Task: estimate the r²SCAN result for CaScO2(01-12) surface (R-3m).
Answer: vacuum work function 3.45 eV

Task: estimate the r²SCAN result for Al2IrO5 (C2/m).
Answer: calculated minimum direct band gap 0.66 eV

Q: What does r²SCAN give for Lu7ZrFe8C8 (P-4m2)?
A: The average volume per atom is 14.7 Å³/atom.

Q: What does r2SCAN+U give for Ni3VO5 (Pca2_1)?
A: The total magnetic moment per atom is 0.00 μ_B/atom.